Computed values

Compound	Symmetry	Case	Method	Electron affinity χ [eV]
Hg3S2Se(0 1 0) surface	Cc	12.7 Å film	PBEsol	5.04
Rb2PdCl3I	Amm2	(110) surface, 6.2 Å film	PBEsol	3.83